DFT results

LiBaGaF6 (space group P312, no. 149); DFT-r2SCAN; NN Ga–F separation 1.90 angstrom; NN Li–F separation 2.02 angstrom; NN Ba–F separation 2.61 angstrom
Y2Ni2Ga (space group Immm); DFT-r2SCAN; smallest nickel–nickel separation d_min 2.48 angstrom; NN Ni–Ga separation 2.53 angstrom; NN Y–Ni separation 2.85 angstrom
Sr2Al3Si (space group Pmm2); DFT-r2SCAN; NN Al–Si separation 2.48 angstrom; smallest aluminum–aluminum separation d_min 2.54 angstrom; NN Sr–Al separation 3.45 angstrom; NN Sr–Si separation 3.47 angstrom
K-phase YSiO2N (space group C2/c); DFT-r2SCAN; NN Si–O separation 1.64 angstrom; NN Si–N separation 1.69 angstrom; NN Y–O separation 2.23 angstrom
LaNiGe2 (space group Cmcm, no. 63); DFT-r2SCAN; NN Ni–Ge separation 2.36 angstrom; NN La–Ge separation 3.19 angstrom
Mg4Ag5Au (space group C2/m, no. 12); DFT-r2SCAN; NN Mg–Ag separation 2.78 angstrom; NN Mg–Au separation 2.78 angstrom; NN Ag–Au separation 2.86 angstrom
CuAgIn4 (space group I4/mcm, no. 140); DFT-r2SCAN; NN Cu–Ag separation 2.80 angstrom; NN Cu–In separation 2.83 angstrom
Hf2AgZn16 (space group R3m, no. 160); DFT-r2SCAN; smallest zinc–zinc separation d_min 2.45 angstrom; NN Ag–Zn separation 2.65 angstrom; NN Hf–Zn separation 2.92 angstrom
Ti3Al5 (space group P4/mmm, no. 123); DFT-r2SCAN; smallest aluminum–aluminum separation d_min 2.76 angstrom; NN Ti–Al separation 2.76 angstrom; smallest titanium–titanium separation d_min 2.76 angstrom
Y4Ga3Sn (space group Imm2, no. 44); DFT-r2SCAN; smallest gallium–gallium separation d_min 2.66 angstrom; NN Ga–Sn separation 2.77 angstrom; NN Y–Ga separation 3.03 angstrom
Sc2InSe4 (space group Cmcm, no. 63); DFT-r2SCAN; NN Sc–Se separation 2.68 angstrom; NN In–Se separation 2.78 angstrom
CsRb2MgF5 (space group Immm, no. 71); DFT-r2SCAN; NN Mg–F separation 2.02 angstrom; NN Rb–F separation 2.77 angstrom; NN Cs–F separation 3.11 angstrom
CaCu4As3 (space group P4/mmm, no. 123); DFT-r2SCAN; NN Cu–As separation 2.43 angstrom; NN Ca–As separation 3.17 angstrom
SrInSn3 (space group Pnma, no. 62); DFT-r2SCAN; smallest tin–tin separation d_min 2.93 angstrom; NN In–Sn separation 3.08 angstrom; NN Sr–Sn separation 3.56 angstrom
Mn2CoSn (space group Imm2); DFT-r2SCAN; NN Mn–Co separation 2.63 angstrom; smallest manganese–manganese separation d_min 2.68 angstrom; NN Co–Sn separation 2.73 angstrom
CaLa3Rh (space group Pm-3m, no. 221); DFT-r2SCAN; NN La–Rh separation 2.86 angstrom; NN Ca–La separation 4.04 angstrom
Ba3ZnIn2 (space group Cmmm, no. 65); DFT-r2SCAN; NN Ba–Zn separation 3.53 angstrom; NN Ba–In separation 3.63 angstrom
Sr2TiVO6 (space group C2/m, no. 12); r2SCAN+U; NN V–O separation 1.91 angstrom; NN Ti–O separation 1.95 angstrom; NN Sr–O separation 2.69 angstrom
KVO3 (space group P2_1/m, no. 11); DFT-r2SCAN; NN V–O separation 1.63 angstrom; NN K–O separation 2.68 angstrom
Mg2Ga6Sn (space group Imm2); DFT-r2SCAN; smallest gallium–gallium separation d_min 2.54 angstrom; NN Mg–Ga separation 2.75 angstrom; NN Ga–Sn separation 2.99 angstrom
Zr4CuZn (space group P4/mmm); DFT-r2SCAN; NN Zr–Cu separation 2.86 angstrom; NN Zr–Zn separation 2.91 angstrom
C15H18Cl2O3 (space group P-1, no. 2); r2SCAN+rVV10; NN H–O separation 0.98 angstrom; NN C–H separation 1.08 angstrom; NN C–O separation 1.21 angstrom; smallest carbon–carbon separation d_min 1.39 angstrom; NN C–Cl separation 1.79 angstrom
Mg4ZrPt15 (space group P4/mmm, no. 123); DFT-r2SCAN; NN Mg–Pt separation 2.76 angstrom; smallest platinum–platinum separation d_min 2.77 angstrom; NN Zr–Pt separation 2.79 angstrom
Na3Ce2USe6 (space group C2/m, no. 12); r2SCAN+rVV10; NN U–Se separation 2.95 angstrom; NN Ce–Se separation 2.98 angstrom; NN Na–Se separation 3.03 angstrom
Sc3HfAs4 (space group Cmmm, no. 65); DFT-r2SCAN; NN Hf–As separation 2.71 angstrom; NN Sc–As separation 2.72 angstrom
RbTlNbBr6 (space group C2/c, no. 15); r2SCAN+rVV10; NN Nb–Br separation 2.57 angstrom; NN Tl–Br separation 3.23 angstrom; NN Rb–Br separation 3.36 angstrom
Y3NbFe8 (space group R3m); DFT-r2SCAN; smallest iron–iron separation d_min 2.52 angstrom; NN Nb–Fe separation 2.93 angstrom; NN Y–Fe separation 2.94 angstrom
Mg11Pd4In9 (space group Cmmm, no. 65); DFT-r2SCAN; NN Mg–Pd separation 2.70 angstrom; NN Pd–In separation 2.88 angstrom; NN Mg–In separation 2.98 angstrom
AgVAsO6 (space group C2/c, no. 15); DFT-r2SCAN; NN As–O separation 1.81 angstrom; NN V–O separation 1.81 angstrom; NN Ag–O separation 2.15 angstrom
Ta5Mn4Ru (space group P4/mmm, no. 123); DFT-r2SCAN; NN Ta–Mn separation 2.61 angstrom; NN Ta–Ru separation 2.72 angstrom
Mg2MnAu8 (space group C2/m, no. 12); DFT-r2SCAN; NN Mg–Au separation 2.80 angstrom; NN Mn–Au separation 2.84 angstrom; smallest gold–gold separation d_min 2.85 angstrom
Cs2CeGe2O6 (space group R-3m); r2SCAN+U; NN Ge–O separation 1.77 angstrom; NN Ce–O separation 2.26 angstrom; NN Cs–O separation 3.16 angstrom